Simulation summary

When Sn3Se2Te (P-3m1) (on the lattice of Ge3Se2Te) is calculated with r2SCAN+rVV10, the Voigt–Reuss–Hill shear modulus is 32.11 GPa, the Hill-averaged Young's modulus is 86.51 GPa and the Poisson's ratio νH in the Hill approximation is 0.347.

When IrPt2Al4 (C2/m) is calculated with DFT-PBEsol, the volume per atom is 15 A^3/atom.

When inverse perovskite Sr3GeO (Pnma) (+1.5% biaxial strain in the (001) plane, other dimensions held) is calculated with sX-LDA, the calculated E_gap is 0.5 eV.

When CaAuGa6 (P4/mmm) (at 10 GPa) is calculated with DFT (r2SCAN), the volume per atom is 17 A^3/atom.

When Hf4ZrS6Se4 (P3m1) (at 2 GPa) is calculated with vdW-DF, the calculated E_gap is 0.6 eV.

When ordered InAs0.875Sb0.125 (P-4m2) is calculated with DFT-PBEsol, the Voigt–Reuss–Hill shear modulus is 24.90 GPa, the Hill-averaged Young's modulus is 64.69 GPa, the single-crystal elastic constant C11 is 91.71 GPa, the single-crystal elastic constant C12 is 26.67 GPa, the single-crystal elastic constant C13 is 42.82 GPa and the single-crystal elastic constant C33 is 75.00 GPa.

When Zr3IrCo2 (P-3m1) is calculated with DFT (r2SCAN), the calculated E_gap is 0.0 eV.

We ran DFT (r2SCAN) on strontium orthostannate (P21/c) (+1.6% uniaxial strain along [010]) and found that its distance from oxygen to the furthest atom in its first coordination sphere is 1.985 Å and its mean transverse strain ε_trans is -0.445 %.

We ran hybrid DFT (HSE06) on Mn2CrGeS6 (R3) (+4.5% uniaxial strain along [0001]) and found that its calculated E_gap is 0.0 eV.

We ran DFT-PBEsol on a 2D slab of BiSbTe3 (+1% uniaxial strain along a shortest lattice vector) and found that its calculated E_gap is 0.7 eV.

When PbNiC2O6 (R-3m) is calculated with PBEsol+DMFT, the maximum PM-phase persistent d-shell moment is 1.860 μB and the highest instantaneous on-site magnetic moment of the d electrons is 1.897 μB.

We ran DFT (r2SCAN) on V5Mn4Cu (P4/mmm) (at 3 GPa) and found that its electronic DOS in a window of about ±0.2 eV centered on the Fermi energy is 0.511 states/eV per atom.